ZrRu₅Si₄ [P4/mmm, #123], +2.25% [001]/[100] shear strain
functional: r²SCAN
average nearest-neighbor distance ⟨dNN⟩: 2.509 Å
shortest Zr–neighbor distance in the first coordination shell: 2.850 Å
longest Zr–neighbour distance in the first coordination sphere: 3.257 Å

GdNbO₄ [C2/c, #15], uniaxially strained by -2% along [010]
functional: r²SCAN
magnetic moment: 1.17 Bohr magnetons per atom

VBSe [R3̄m, #166], using the NbBSe cell parameters
functional: HSEsol
DOS near EF (about ±0.2 eV): 0.194 states/eV per atom

CaMnTeSO₈ [P3m1, #156], using the CaMgTeSO₈ cell parameters
functional: PBEsol
magnetic moment: 0.42 Bohr magnetons per atom